{"compound": "CdSiSb2", "space_group": "I-42d", "method": "r2SCAN+rVV10", "κ_L along the highest-κ direction at 300 K (r2SCAN, BTE) [W/mK]": 5.96}
{"compound": "ordered In0.125Al0.875As", "space_group": "F-43m", "system": "(210) face", "method": "r2SCAN", "surface energy σ [J/m^2]": 1.11}